DFT results

Q: What does r²SCAN give for InGa3Sb2As2 (Amm2)?
A: The energy of mixing from InGa3Sb4 and InGa3As4 in the Amm2 structure is 33.48 meV/atom.